Calculated properties

potassium lead iodide K6PbI8 (Fm-3m, cubic) / r2SCAN+rVV10 / conduction-band density-of-states effective mass 1.8 m_e / effective density of states in the conduction band at 300 K 6e+19 cm^-3 / CB1–CB2 separation 0.34 eV / hole effective mass mp* 3.4 m_e / valence-band density-of-states effective mass 7.5 m_e / NV (300 K) 5.1e+20 cm^-3
BaCaFe4O8 (P-31m) / r2SCAN+U / conduction-band density-of-states effective mass 30 m_e / effective density of states in the conduction band at 300 K 4e+21 cm^-3 / energy distance to the next-lowest conduction band with the same spin orientation 0.00 eV / hole effective mass mp* 5.8 m_e / valence-band density-of-states effective mass 10 m_e / NV (300 K) 8e+20 cm^-3
cobalt indium oxide Co2In2O7 (I4_1/amd, tetragonal) / r2SCAN+U / conduction-band density-of-states effective mass 0.92 m_e / effective density of states in the conduction band at 300 K 2.2e+19 cm^-3 / energy distance to the next-lowest conduction band with the same spin orientation 0.50 eV / hole effective mass mp* 3.5 m_e / valence-band density-of-states effective mass 4.1 m_e / NV (300 K) 2.1e+20 cm^-3
potassium strontium neptunium bromide K2SrNpBr8 (P2/m, monoclinic) / r2SCAN+rVV10 / conduction-band density-of-states effective mass 8.0 m_e / effective density of states in the conduction band at 300 K 5.6e+20 cm^-3 / energy distance to the next-lowest conduction band with the same spin orientation 0.00 eV / spin splitting between the conduction band edges 0.63 eV / hole effective mass mp* 21 m_e / valence-band density-of-states effective mass 10 m_e
barium strontium zirconium oxide BaSrZr2O6 (Cmmm, orthorhombic) / r²SCAN / conduction-band density-of-states effective mass 0.78 m_e / effective density of states in the conduction band at 300 K 1.7e+19 cm^-3 / CB1–CB2 separation 0.01 eV / hole effective mass mp* 2.0 m_e / valence-band density-of-states effective mass 3.1 m_e / NV (300 K) 1.4e+20 cm^-3
C11H15NO7S2V (P-1, triclinic) / r2SCAN+rVV10 / conduction-band density-of-states effective mass 6.0 m_e / effective density of states in the conduction band at 300 K 3.7e+20 cm^-3 / energy distance to the next-lowest conduction band with the same spin orientation 0.02 eV / spin splitting between the conduction band edges 0.10 eV / hole effective mass mp* 37 m_e / valence-band density-of-states effective mass 11 m_e
C13H8BrClFNO (P-1, triclinic) / r2SCAN+rVV10 / conduction-band density-of-states effective mass 6.2 m_e / effective density of states in the conduction band at 300 K 3.9e+20 cm^-3 / CB1–CB2 separation 0.19 eV / hole effective mass mp* 5.9 m_e / valence-band density-of-states effective mass 7.0 m_e / NV (300 K) 4.6e+20 cm^-3
lanthanum oxyorthosilicate (C2/c, monoclinic) / r²SCAN / conduction-band density-of-states effective mass 0.84 m_e / effective density of states in the conduction band at 300 K 1.9e+19 cm^-3 / CB1–CB2 separation 0.42 eV / hole effective mass mp* 2.6 m_e / valence-band density-of-states effective mass 3.5 m_e / NV (300 K) 1.6e+20 cm^-3